ordered Sn1.5Ge0.5C (I-4m2), ε = +1.5% along [110], all other strain components zero by r²SCAN+D3(BJ) (remark: doubtful) → density of states within about 0.2 eV of the Fermi level 0.071 states/eV per atom
Ag3CuNi2Sn2 intermetallic (P-4m2), +0.8% strain applied along the [100] axis by r2SCAN → density of states within about 0.2 eV of the Fermi level 0.418 states/eV per atom
B19 IrW, +2.25% shear deformation between [001] and [010] by PBEsol → density of states within about 0.2 eV of the Fermi level 0.611 states/eV per atom, mean Fermi velocity 5.801 10⁵ m/s, energy relative to the unstrained cell 3.996 meV/atom, shear stress 3.839 GPa
IrNiSi2 (iridium nickel silicide) (Pmc2_1) by LDA → density of states within about 0.2 eV of the Fermi level 0.339 states/eV per atom
ScNi5 (P6/mmm) by PBEsol → density of states within about 0.2 eV of the Fermi level 1.019 states/eV per atom, spin polarisation near the Fermi level -27.12 %, largest spin moment on one atom 0.385 μB
AuGaSSe (R3m) by TPSS → density of states within about 0.2 eV of the Fermi level 0.395 states/eV per atom, mean Fermi velocity 6.031 10⁵ m/s
MnIrNiIn intermetallic (F-43m) by PBE → density of states within about 0.2 eV of the Fermi level 0.618 states/eV per atom, mean Fermi velocity 3.912 10⁵ m/s, spin polarisation near the Fermi level -25.37 %, largest spin moment on one atom 3.567 μB
Ca3Zr3Sn2C2 (P-4m2), on the lattice of Sr3Zr3Sn2C2 by RPBE → density of states within about 0.2 eV of the Fermi level 0.651 states/eV per atom
NaYBi6 intermetallic (P4/mmm) by RPBE → density of states within about 0.2 eV of the Fermi level 0.478 states/eV per atom
IrCo2 intermetallic (P-3m1) by PBE (remark: not the ground state) → density of states within about 0.2 eV of the Fermi level 1.294 states/eV per atom, mean Fermi velocity 3.204 10⁵ m/s, spin polarisation near the Fermi level -17.03 %, largest spin moment on one atom 1.670 μB
AlMoN2 (aluminum molybdenum nitride) (P-3m1) by PBE → density of states within about 0.2 eV of the Fermi level 0.280 states/eV per atom, mean Fermi velocity 6.503 10⁵ m/s
Mn3CuAs2 (manganese copper arsenide) (P4mm), +2.4% strain applied along the [110] axis by PBEsol → density of states within about 0.2 eV of the Fermi level 0.631 states/eV per atom, spin polarisation near the Fermi level -51.89 %, largest spin moment on one atom 3.113 μB, energy relative to the unstrained cell 3.849 meV/atom, uniaxial stress, positive in tension 3.920 GPa
Ta3Nb3Al4 (Amm2), on the lattice of Ta3Nb3Ga4 by PBE → density of states within about 0.2 eV of the Fermi level 0.362 states/eV per atom
AlB2-type HfB2 (P6/mmm), +2.4% biaxial strain in the (0001) plane, other dimensions held by LDA → density of states within about 0.2 eV of the Fermi level 0.108 states/eV per atom, energy relative to the unstrained cell 23.39 meV/atom, mean in-plane stress, positive in tension 15.65 GPa
NbO2 (niobium oxide) (P-3m1) by LDA → density of states within about 0.2 eV of the Fermi level 0.927 states/eV per atom, mean Fermi velocity 2.384 10⁵ m/s
W2Mo5 intermetallic (C2/m) by PBEsol → density of states within about 0.2 eV of the Fermi level 0.569 states/eV per atom